DFT results

Sr$_2$CaNSb (space group P4/mmm)
functional: LAK
remark: doubtful: the cell and its end members may not have kept one structure
enthalpy of mixing ΔH$_{mix}$ from the Pm-3m end members Ca$_3$NSb and Sr$_3$NSb: 16.85 meV per atom